Simulation summary

We ran HSE06 ΔSCF on r2SCAN geometries on Si_{B} in h-BN (P63/mmc) (at the measured lattice, charge +1, atom: N with 3 B at 1.53 Å and 1 Si at 1.96 Å, 2.0 Å from the defect) (remark: such values missed their lab check) and found that its core-level N 1s binding-energy shift (relative to the perfect crystal) is 2.62 eV.